trigonal TiSn2S6 [P-31m]; r2SCAN+rVV10; formation energy -0.84 eV/atom
Mn2Co3Au3 [Pmmm]; MACE-MPA-0 (machine-learned potential); formation energy 0.10 eV/atom
hexagonal La2N [P6_3mc]; OFR2 (remark: doubtful: it includes the strain energy of another functional's geometry); formation energy -1.05 eV/atom
Ti3Cr2 [R-3m]; HSE (remark: doubtful: it includes the strain energy of another functional's geometry); formation energy 0.40 eV/atom
CsPbF3 [R3c]; GGA-PBEsol; formation energy -2.52 eV/atom
triclinic MgCdGe2As4 [P1]; HSE; formation energy -0.25 eV/atom
orthorhombic BeZn3TeS3 [Ima2]; PET-MAD-S 1.6 (machine-learned potential); formation energy -0.87 eV/atom
tetragonal CaNiN [P4/mmm]; RPA@r2SCAN (remark: doubtful: it includes the strain energy of another functional's geometry); formation energy -0.59 eV/atom
rhombohedral InAl4NP4 [R3m]; r²SCAN; formation energy -0.59 eV/atom
orthorhombic ScAgSe2 [P2_12_12_1]; HSE; formation energy -1.28 eV/atom
NiGaSe2 [P-4m2]; r²SCAN; formation energy -0.44 eV/atom
Ta3MoC4 [Pm-3m]; RPA@r2SCAN; formation energy -0.51 eV/atom